Calculated properties

compound & case & functional & remark & result \\
\hline
a free-standing (100) film of 6 cation layers cut from antipolar orthorhombic (Pbca) ZrO2 & indexed on a 10.1 × 5.3 × 5.1 Å cell, with 1 × (O added as a peroxide) on each face per 27 Å² cell & r2SCAN on r2SCAN+rVV10 geometries & not checked against measurements; the bare film is only metastable & energy change from the bare film (per O added as a peroxide, taking up O2, negative if favorable) 0.105 eV \\
layered hexagonal phase of GaN containing zinc at 25% and molybdenum at 8.33% of the cation sites, constrained to stay flat & cell and ions relaxed to zero stress, single Ga₃₂Zn₁₂Mo₄N₄₈ SQS cell & DFT-LDA & not checked against measurements & lattice constant a 3.306 Å; lattice constant c 4.694 Å \\
monoclinic HfO₂ & complex formed by an yttrium dopant on a hafnium site and a sulfur dopant on an oxygen site, 0 charge state, spin-1/2, at the O site with 3 Hf neighbors at an average distance of 2.08 Å, near-C1 symmetry & DD-PBE0 on HSE06 geometries & this charge is never the stable one & net spin on all the Hf atoms 0.00 electrons; net spin on all the O atoms 0.42 electrons; net spin on all the S atoms 0.56 electrons; net spin on all the Y atoms 0.02 electrons \\
Si(100)-(2×1), with one Cl on each dimer atom & etch step (*Si)SiCl3 + *Si-Cl → *Si-*Si + SiCl4(g) (SiCl4 leaving, with a neighbour's Cl; once the site has reacted with 2 Cl2), 1.18 nm² cell & rev-vdW-DF2//r2SCAN+rVV10 & not checked against measurements; includes the strain of a crowded layer; the atom is taken from another neighbour than the equation's & reaction energy (to the separated products, at the best site found) -1.05 eV \\
amorphous In-Ga-Zn oxide (In:Ga:Zn = 2:1:3) & O atom (bonded to 2 In, 1 Ga and 1 Zn at 1.84 to 2.39 Å), defect-free, quenched sample 7 & r2SCAN meta-GGA & such values missed their lab check; a learned potential made the glass & quadrupole coupling C_Q of ¹⁷O -3.83 MHz; field-gradient asymmetry η 0.75 \\
hydroxylated bixbyite In2O3(111), with 3.4 bridging OH per nm² & reaction O-H* + Ta(NMe2)5 → O-Ta(NMe2)4* + HNMe2 (first ligand exchange), 1.78 nm² cell & transition-state theory on rev-vdW-DF2//r2SCAN+rVV10 & r2SCAN+rVV10 missed its lab check on barriers; a barrierless path may exist & log10 of the rate constant of crossing the barrier in s⁻¹ (from the adsorbed state, 100 °C) 10.5; log10 of the rate constant of crossing the barrier in s⁻¹ (from the adsorbed state, 200 °C) 10.9; log10 of the rate constant of crossing the barrier in s⁻¹ (from the adsorbed state, 300 °C) 11.1; log10 of the rate constant of crossing the barrier in s⁻¹ (from the adsorbed state, 400 °C) 11.3 \\
•Si≡(Ge,O,Si) dangling bond near the interface of the HfO₂/SiO₂/Si₀.₅Ge₀.₅(001) stack with the Si₀.₅Ge₀.₅ strained to Si & 0.7 Å into the Si0.5Ge0.5 from interface 1, the upper (001) face of Si0.5Ge0.5 against SiO2, total charge 0, reaction: Si• + NH3 → Si-NH2 + H & RPBE & one path at one site in one model; the released atom ends up bonded, not free; not checked against measurements & forward barrier 2.92 eV; reverse barrier 1.50 eV; reaction energy (final less initial state) 1.42 eV \\
InGaZnO₄ (amorphous, surface OH: 6.9 nm⁻²) & band of the bend of OH bonded to Ga and In (mixed with the Si-O stretch of OH bonded to Si; the lower in wavenumber of 2 such; one mode per cell) at the reacting site after the step O-SiH3* + H2O → O-SiH2(OH)* + H2 (earlier: SiH3(NiPr2) binds at O-H and loses NiPr2 as HNiPr2), cell covering 1.2 square nanometres & rev-vdW-DF2 & such values missed their lab check in r2SCAN+rVV10; one small patch, and a learned potential made the glass; the product may have lower forms & harmonic wavenumber 865 cm-1 \\
monoclinic Ga₂O₃ & complex formed by an oxygen-site vacancy and a calcium dopant on a gallium site, charge 0, spin 1/2, on the O site with 3 Ga at a mean 1.91 Å and the Ga site with 6 O at a mean 2.00 Å, about C1 symmetry, nucleus: O with 3 Ga at 1.86 to 1.92 Å, 3.5 Å from the atom with the most spin & r2SCAN on HSE06 geometries & this charge is never the stable one; in a test radical the isotropic part was over 25% off the all-electron value & isotropic ¹⁷O hyperfine coupling a -18.2 MHz; axial ¹⁷O hyperfine coupling b (A∥ = a + 2b) -2.24 MHz \\
amorphous mixed oxide of indium, gallium and zinc in the atomic proportions 1:1:4 & O atom (of those within 4 Å) whose 1s level changes most at an O vacancy (charge +2) & HSE06 ΔSCF on r2SCAN geometries & not checked against measurements; a learned potential made the glass; some sites include a lasting rearrangement of the glass & scatter (1σ) of the core-level O 1s binding-energy shift (over 24 sites) 0.47 eV \\
C₂H₄ adsorbed on the clean Al(111) surface & coverage 0.91 × 10¹⁴ cm⁻², molecular state & vdW-DF2 & the slab relaxes otherwise than in r2SCAN+rVV10 & shortest bond from adsorbate C to surface Al 2.03 Å \\
a bilayer of GaSe-type Ga2SSe (S-Ga-Ga-Se from the bottom) on GaS in AbbA BaaB stacking & sites lettered from the bottom, anions in capitals, strained to a common lattice & r2SCAN+rVV10 & not checked against measurements & interlayer spacing between the facing atomic planes 3.200 Å; electrostatic potential step (vacuum above minus below) 214.1 mV; interlayer shear mode of rigid layers 15.2 cm-1; interlayer breathing mode of rigid layers 29.4 cm-1; electron transfer from the lower layer to the upper -0.01 ×10¹² cm⁻² \\
Σ27 (115)[1-10] symmetric tilt grain boundary in bcc Ta & - & PBEsol+SOC + Landauer transport & the same calculation in r2SCAN missed its lab check; may depend on the cell's size & specific resistance 1.04 fΩ m²; mean electron reflection probability 65.1 %; Landauer conductance per area 0.6280 ×10¹⁵ S/m² \\
near-interface Ga dangling bond with three As back-bonds at Al₂O₃/In₀.₅Ga₀.₅As(110) & 1.2 Å into the In0.5Ga0.5As from interface 1, the upper (110) face of In0.5Ga0.5As against Al2O3, total charge 0, reaction: Ga-H + H2O → Ga-OH + H2 & r2SCAN meta-GGA & one path at one site in one model; not checked against measurements & energy of the initial state relative to the neutral passivated site alone and H2O in the gas -0.56 eV; energy of the transition state relative to the neutral passivated site alone and H2O in the gas 0.26 eV \\
uncoated wurtzite-phase ZnO (101̄0) & ordered monolayer of the thiol C6H6S (R-SH → RS* + H*, R = phenyl, H* on a surface anion), 3.98 molecules per square nanometre, with 2 in the computational cell & r2SCAN+rVV10 on rev-vdW-DF2 geometries & this kind of calculation missed its lab check; such changes were mostly too negative & change in work function on coating (the step in the vacuum level, with no band bending) -0.81 eV \\
Ni-site Mn at the (111) twin boundary in NiSi (MnP structure type) & 1.14 nm² per solute atom & RPBE & not checked against measurements & segregation energy from a substitutional site in bulk NiSi (negative if bound) (most stable site) -0.08 eV \\